Simulation summary

Q: What does r²SCAN give for a crystalline AlTi gate electrode on a-HfO2 (remark: a learned potential made the glass)?
A: The work function of the separated electrode is 3.927 eV and the unrelaxed W_sep is 3.223 J/m2.

Q: What does r²SCAN give for crystalline NiW on amorphous HfO2 with 2 O/nm² between them (remark: a learned potential made the glass)?
A: The work function of the separated electrode is 4.902 eV and the unrelaxed W_sep is 3.098 J/m2.

Task: estimate the r²SCAN result for crystalline W on amorphous HfO2 with 2 O/nm² between them (remark: a learned potential made the glass).
Answer: work function of the separated electrode 5.020 eV and unrelaxed W_sep 2.618 J/m2

Task: estimate the r²SCAN result for a Hf3Si gate electrode on a-ZrO2 (remark: a learned potential made the glass).
Answer: work function of the separated electrode 3.607 eV and unrelaxed W_sep 3.847 J/m2

Task: estimate the r²SCAN result for largely disordered BaZr on amorphous ZrO2 (remark: a learned potential made the glass).
Answer: work function of the separated electrode 2.548 eV and unrelaxed W_sep 3.331 J/m2

Task: estimate the r²SCAN result for a Nb3Fe gate electrode on a-Al2O3 (remark: a learned potential made the glass).
Answer: work function of the separated electrode 3.776 eV and unrelaxed W_sep 2.798 J/m2

Q: What does r²SCAN give for a ScSn gate electrode on a-HfSiO4 (remark: a learned potential made the glass)?
A: The work function of the separated electrode is 3.115 eV and the unrelaxed W_sep is 1.870 J/m2.

Task: estimate the r²SCAN result for largely disordered Zn3Al on amorphous HfO2 with 4.5 O/nm² between them (remark: a learned potential made the glass).
Answer: work function of the separated electrode 5.021 eV

Task: estimate the r²SCAN result for a crystalline Nb3TiN4 gate electrode on a-ZrO2, with 4.5 interfacial O atoms per nm² (remark: a learned potential made the glass).
Answer: work function of the separated electrode 6.339 eV

Q: What does r²SCAN give for a Sn3Pt gate electrode on a-Al2O3 (remark: a learned potential made the glass)?
A: The work function of the separated electrode is 4.267 eV and the unrelaxed W_sep is 0.393 J/m2.

Task: estimate the r²SCAN result for a crystalline Cd gate electrode on a-ZrO2 (remark: a learned potential made the glass).
Answer: work function of the separated electrode 4.040 eV and unrelaxed W_sep 0.343 J/m2

Task: estimate the r²SCAN result for a largely disordered Pb3Ir gate electrode on a-Al2O3, with 4.5 interfacial O atoms per nm² (remark: a learned potential made the glass).
Answer: work function of the separated electrode 4.369 eV

Q: What does r²SCAN give for a crystalline Mo3NbN4 gate electrode on a-ZrO2, with 7 interfacial O atoms per nm² (remark: a learned potential made the glass)?
A: The work function of the separated electrode is 6.509 eV.

Q: What does r²SCAN give for a Ti3Bi gate electrode on a-HfO2 (remark: a learned potential made the glass)?
A: The work function of the separated electrode is 3.502 eV and the unrelaxed W_sep is 1.908 J/m2.

Q: What does r²SCAN give for a crystalline MgZr gate electrode on a-HfO2, with 2 interfacial O atoms per nm² (remark: a learned potential made the glass)?
A: The work function of the separated electrode is 3.726 eV and the unrelaxed W_sep is 3.267 J/m2.

Q: What does r²SCAN give for Bi3Ba on amorphous HfO2 (remark: a learned potential made the glass)?
A: The work function of the separated electrode is 2.379 eV and the unrelaxed W_sep is 1.528 J/m2.

Q: What does r²SCAN give for a largely disordered NiTi gate electrode on a-ZrO2 (remark: a learned potential made the glass)?
A: The work function of the separated electrode is 3.654 eV and the unrelaxed W_sep is 4.253 J/m2.

Q: What does r²SCAN give for an Ir3Y gate electrode on a-HfO2 (remark: a learned potential made the glass)?
A: The work function of the separated electrode is 3.116 eV and the unrelaxed W_sep is 3.347 J/m2.

Task: estimate the r²SCAN result for a crystalline NbRh gate electrode on a-HfO2 (remark: a learned potential made the glass).
Answer: work function of the separated electrode 4.213 eV and unrelaxed W_sep 3.272 J/m2

Q: What does r²SCAN give for HfPd on amorphous Al2O3 (remark: a learned potential made the glass)?
A: The work function of the separated electrode is 3.697 eV and the unrelaxed W_sep is 2.499 J/m2.

Q: What does r²SCAN give for crystalline Zr3V on amorphous ZrO2 (remark: a learned potential made the glass)?
A: The work function of the separated electrode is 3.627 eV and the unrelaxed W_sep is 4.614 J/m2.

Q: What does r²SCAN give for a largely disordered Ru3Lu gate electrode on a-HfO2 (remark: a learned potential made the glass)?
A: The work function of the separated electrode is 3.430 eV and the unrelaxed W_sep is 4.184 J/m2.

Task: estimate the r²SCAN result for a largely disordered BeZn gate electrode on a-ZrO2, with 7 interfacial O atoms per nm² (remark: a learned potential made the glass).
Answer: work function of the separated electrode 4.663 eV

Q: What does r²SCAN give for a crystalline IrMo gate electrode on a-HfO2, with 4.5 interfacial O atoms per nm² (remark: a learned potential made the glass)?
A: The work function of the separated electrode is 5.537 eV and the unrelaxed W_sep is 2.375 J/m2.